Simulation summary

1. TaC (tantalum carbide) [No. 225], free-standing 0.47 nm thick (110) film, at 300 K, for charge transport in the [1-10] direction in a slab of 3 atomic planes: RPBE on rescaled r2SCAN geometries (remark: not checked against measurements) ballistic conductance per width 5.74 G₀/nm, ballistic conductance per cross-sectional area 0.932 ×10¹⁵ S/m², ratio to the bulk's ballistic conductance per area 0.881, ratio to the bulk's conductivity (at the same constant relaxation time) 0.569, share of the ballistic conductance in the majority spin channel 51 %
2. monoclinic hafnium oxide [No. 14], W at the Hf position neighboring Y at the Hf position (WHf–YHf), charge 0, spin 1/2, about C1 symmetry, nucleus: O with 1 W at 1.92 Å, 1 Hf at 2.10 Å and 1 Y at 2.34 Å, 1.92 Å from the atom with the most spin: HSE06 principal ¹⁷O hyperfine value (smallest in size) 6.71 MHz, principal ¹⁷O hyperfine value (middle in size) 9.03 MHz, principal ¹⁷O hyperfine value (largest in size) -14.6 MHz, core-polarization part of the isotropic ¹⁷O hyperfine coupling 3.58 MHz
3. WC (tungsten carbide) [No. 187], P diffusing interstitially, resting configuration: P substituting for C, displaced C atom pushed off its site, minimum-diffusivity direction [001]: RPBE + harmonic transition-state theory on rescaled r2SCAN geometries and vibrations (remark: not checked against measurements; the small cell strains the interstitial, raising its energy; the small cell strains the saddle, raising its energy; the barrier within one plane is at rougher settings; one saddle of the network is mostly a move of host atoms, with an assumed prefactor; one hop wasn't confirmed by a DFT saddle, so a barrier may be higher; most of the impurity would be trapped at vacancies, so a measured diffusivity would be lower) log10 of the diffusivity in m²/s (100 °C) -66.9, log10 of the diffusivity in m²/s (400 °C) -40.1, log10 of the diffusivity in m²/s (800 °C) -27.7, activation energy of diffusion (Arrhenius slope at 400 °C) 4.44 eV, log10 of the diffusion prefactor D0 in m²/s (400 °C) -6.8
4. Ti at the coincidence interface of Cu(111) with Al-terminated wurtzite AlN(0001), most stable site, one solute atom per 0.72 nm², matched at 13:9 surface cells, rotated by 13.9°, AlN strained by -2.2% and -2.2%: r²SCAN (remark: an idealized interface, with no sites tried inside the AlN) shortest Ti-Cu distance from the solute 2.54 Å, shortest Ti-N distance from the solute 2.83 Å, shortest Ti-Al distance from the solute 2.85 Å, Bader charge of the Ti solute 1.31 e, Hirshfeld magnetic moment of the Ti solute 0.00 μB, Voronoi volume of the Ti solute 13.2 Å³
5. P21/c monoclinic phase of ZrO2 with Al dopants on 3.12% of cation sites and V co-dopants on 3.12%, fully relaxed, single Zr30AlVO64 SQS: r²SCAN (remark: not checked against measurements) calculated band gap (counting any defect levels) 2.17 eV
6. aqueous Sn-O scission with the HF/H3O⁺ pair as the etchant (Sn(OH)2F-OSn(OH)3 cluster for SnO2), with 3 extra waters treated explicitly, 1 mol L⁻¹ preassembled etchant, metal first coordinates the incoming group: ωB97M-V/SMD//B3LYP-D4 (remark: this method missed its lab check; includes the metal's uptake of water; the metal may hold too few waters; forms with a further bridge, which can be much lower, were left out) electronic energy of the reactant complex relative to the separated reactants -222.4 kJ/mol
7. CH3CHOH adsorbed on Ir(111) precovered with 1.9 hfac per nm², 1.61 nm² cell, hfac: hexafluoroacetylacetonate: r2SCAN+rVV10//rev-vdW-DF2 (remark: the same calculation in rev-vdW-DF2 missed its lab check on clean surfaces; the clean surface's cell may differ in width) change in adsorption energy from the clean surface (positive if weaker) -0.15 eV
8. AlN (aluminum nitride), B at the Al position neighboring Y at the Al position (BAl–YAl), charge +1, spin 1/2, about Cs symmetry, nucleus: Al with 4 N at 1.85 to 1.91 Å, 1.91 Å from the atom with the most spin, mean of 2 alike: HSE06 (remark: the isotropic part lacks core polarization) isotropic ²⁷Al hyperfine coupling a -25.7 MHz, axial ²⁷Al hyperfine coupling b (A∥ = a + 2b) 1.47 MHz